Simulation summary

According to SevenNet-0 (machine-learned potential), Ta3NbN4 (C2) (under +2.25% shear between [010] and [100]) has an energy relative to the unstrained cell of 2.350 meV/atom and a shear stress of 3.023 GPa.
According to PET-OMat-S (machine-learned potential), HfWN2 (P-6m2) has a volume of 11.1 Å³/atom.